DFT results

r²SCAN on HSE06 geometries gives Be(Zr) in m-zirconium oxide (charge -1, spin 1/2, about C1 symmetry, nucleus: Zr with 7 O at 2.03 to 2.38 Å, 2.12 Å from the atom with the most spin) (remark: this charge is never the stable one; the isotropic part lacks core polarization; in a test radical the isotropic part was over 25% off the all-electron value) an anisotropic component (A∥ − A_iso)/2 of the ⁹¹Zr hyperfine tensor of -1.32 MHz.
DD-PBE0 on HSE06 geometries gives an Y(Hf)-Y(Zr) pair in ordered Hf0.5Zr0.5O2 (Pc, No. 7) (polar orthorhombic phase, Hf and Zr in alternate (001) planes, charge -1, spin 1/2, about C1 symmetry, nucleus: Zr with 7 O at 1.98 to 2.26 Å, 3.09 Å from the atom with the most spin) (remark: this charge is never the stable one; the isotropic part lacks core polarization) an anisotropic component (A∥ − A_iso)/2 of the ⁹¹Zr hyperfine tensor of -0.27 MHz.